Calculated properties

1. LiSnSb [P4/nmm]: r2SCAN width of the hyperbolic range of photon energy 0.00 eV, chroma C* 2, lightness L* 92, redness a* 0.00, yellowness b* 1, share of sunlight that a flat surface absorbs 21 %
2. Ba3Y2Ge2Se4 [R-3m]: r2SCAN+rVV10 width of the hyperbolic range of photon energy 0.28 eV, chroma C* 9, lightness L* 56, redness a* 8, yellowness b* 1, least plasma energy over polarisations 1.05 eV
3. MgPd5S [P4/mmm]: r2SCAN width of the hyperbolic range of photon energy 0.00 eV, chroma C* 7, lightness L* 82, redness a* 3, yellowness b* 6, least plasma energy over polarisations 3.02 eV
4. Ca4Pd [I4/mmm]: r2SCAN width of the hyperbolic range of photon energy 0.00 eV, chroma C* 12, lightness L* 88, redness a* -3, yellowness b* 12, least plasma energy over polarisations 3.00 eV
5. Na4PtIn [P63/mmc]: r2SCAN width of the hyperbolic range of photon energy 0.00 eV, chroma C* 13, lightness L* 87, redness a* 1, yellowness b* 13, least plasma energy over polarisations 4.17 eV
6. K2In2BiSb [C2/m]: r2SCAN+rVV10 width of the hyperbolic range of photon energy 0.00 eV, chroma C* 2, lightness L* 71, redness a* -1, yellowness b* -2, share of sunlight that a flat surface absorbs 59 %
7. Y2Ge3 [Immm]: r2SCAN width of the hyperbolic range of photon energy 0.00 eV, chroma C* 1, lightness L* 79, redness a* -1, yellowness b* 0.0, least plasma energy over polarisations 3.13 eV
8. Mg6Ti3C2O7 [P-3m1]: r2SCAN width of the hyperbolic range of photon energy 0.70 eV, chroma C* 7, lightness L* 44, redness a* 1, yellowness b* 7, least plasma energy over polarisations 0.00 eV
9. Ag4Bi3 [Immm]: r2SCAN width of the hyperbolic range of photon energy 0.00 eV, chroma C* 3, lightness L* 84, redness a* 1, yellowness b* 3, least plasma energy over polarisations 4.52 eV
10. TaRuSi [Pnma]: r2SCAN width of the hyperbolic range of photon energy 0.00 eV, chroma C* 2, lightness L* 78, redness a* -1, yellowness b* 2, least plasma energy over polarisations 2.59 eV
11. NaThS2 [R-3m]: r2SCAN+rVV10 width of the hyperbolic range of photon energy 0.06 eV, chroma C* 22, lightness L* 42, redness a* 8, yellowness b* -20, least plasma energy over polarisations 1.99 eV
12. PdCuGe [P-62m]: r2SCAN width of the hyperbolic range of photon energy 0.00 eV, chroma C* 10, lightness L* 75, redness a* 9, yellowness b* 5, least plasma energy over polarisations 4.88 eV
13. Na4PdAu3 [Im-3m]: r2SCAN width of the hyperbolic range of photon energy 0.00 eV, chroma C* 6, lightness L* 83, redness a* -3, yellowness b* 6, least plasma energy over polarisations 4.89 eV
14. ThAsS [P4/nmm]: r2SCAN+rVV10 width of the hyperbolic range of photon energy 1.04 eV, chroma C* 12, lightness L* 64, redness a* 11, yellowness b* 4, least plasma energy over polarisations 1.52 eV
15. WB4 [P63/mmc]: r2SCAN width of the hyperbolic range of photon energy 0.00 eV, chroma C* 6, lightness L* 77, redness a* 0.00, yellowness b* 6, least plasma energy over polarisations 2.23 eV
16. Ti6SiC4 [Cmcm]: r2SCAN width of the hyperbolic range of photon energy 0.00 eV, chroma C* 2, lightness L* 76, redness a* 2, yellowness b* -1, least plasma energy over polarisations 2.18 eV
17. GaBi [P4/nmm]: r2SCAN+rVV10 width of the hyperbolic range of photon energy 0.29 eV, chroma C* 2, lightness L* 89, redness a* -2, yellowness b* 2, least plasma energy over polarisations 3.79 eV
18. TlIn [I41md]: r2SCAN width of the hyperbolic range of photon energy 0.00 eV, chroma C* 2, lightness L* 93, redness a* -2, yellowness b* 0.0, least plasma energy over polarisations 7.37 eV
19. BaCd2Zn4 [I4/mmm]: r2SCAN width of the hyperbolic range of photon energy 0.00 eV, chroma C* 0.0, lightness L* 87, redness a* 0.00, yellowness b* 0.0, least plasma energy over polarisations 4.51 eV
20. Ta2Zn3Al14Si [R-3m]: r2SCAN width of the hyperbolic range of photon energy 0.00 eV, chroma C* 1, lightness L* 90, redness a* 0.00, yellowness b* 1, least plasma energy over polarisations 4.14 eV
21. Zr2CN [R-3m]: r2SCAN width of the hyperbolic range of photon energy 0.00 eV, chroma C* 24, lightness L* 53, redness a* 24, yellowness b* -3, least plasma energy over polarisations 6.38 eV
22. Ca4MgIr [F-43m]: r2SCAN width of the hyperbolic range of photon energy 0.00 eV, chroma C* 1, lightness L* 80, redness a* 1, yellowness b* 1, least plasma energy over polarisations 2.09 eV
23. δ-TaN [Fm-3m]: r2SCAN width of the hyperbolic range of photon energy 0.00 eV, chroma C* 2, lightness L* 96, redness a* 2, least plasma energy over polarisations 10.99 eV, ratio of the second-greatest to the greatest of the three principal plasma energies 1
24. LiNiGa2 [P4/mmm]: r2SCAN+rVV10 width of the hyperbolic range of photon energy 0.00 eV, chroma C* 5, lightness L* 78, redness a* 0.00, yellowness b* 5, least plasma energy over polarisations 6.30 eV
25. K2AgAu2 [Cmce]: r2SCAN+rVV10 width of the hyperbolic range of photon energy 0.27 eV, chroma C* 2, lightness L* 70, redness a* 2, yellowness b* 1, least plasma energy over polarisations 2.48 eV
26. RhPdAl2 [Fm-3m]: r2SCAN width of the hyperbolic range of photon energy 0.00 eV, chroma C* 14, lightness L* 70, redness a* 9, yellowness b* 11, least plasma energy over polarisations 6.86 eV
27. La8Ga7Si9 [P-6m2]: r2SCAN+rVV10 width of the hyperbolic range of photon energy 0.00 eV, chroma C* 10, lightness L* 75, redness a* 4, yellowness b* 9, least plasma energy over polarisations 2.53 eV
28. HfTaC2 [R-3m]: r2SCAN width of the hyperbolic range of photon energy 0.00 eV, chroma C* 11, lightness L* 58, redness a* 9, yellowness b* -6, least plasma energy over polarisations 6.35 eV
29. HgIn [I41md]: r2SCAN width of the hyperbolic range of photon energy 0.00 eV, chroma C* 1, lightness L* 92, redness a* 0.00, yellowness b* 1, least plasma energy over polarisations 7.20 eV
30. Sr2Cd17 [R-3m]: r2SCAN width of the hyperbolic range of photon energy 0.00 eV, chroma C* 0.0, lightness L* 90, redness a* 0.00, yellowness b* 0.0, least plasma energy over polarisations 4.28 eV
31. TiW6Re3 [P4/mmm]: r2SCAN width of the hyperbolic range of photon energy 0.00 eV, chroma C* 2, lightness L* 76, redness a* 2, yellowness b* -1, least plasma energy over polarisations 2.98 eV
32. Sc4NiIr2 [R-3m]: r2SCAN width of the hyperbolic range of photon energy 0.00 eV, chroma C* 11, lightness L* 73, redness a* 5, yellowness b* 9, least plasma energy over polarisations 4.09 eV